Task: estimate the r2SCAN+rVV10 result for a (210)-oriented surface of dimorphite (tetraarsenic trisulfide) in Pnma.
Answer: surface energy 0.2 J m-2